DFT results

[LDA] ordered Sb₂Se₀.₅S₀.₅Te₂ (Pm) (remark: doubtful: it includes the strain energy of another functional's geometry): energy of mixing from Sb2SeTe2 and Sb2STe2 in the P2/m structure = -0.225 meV/atom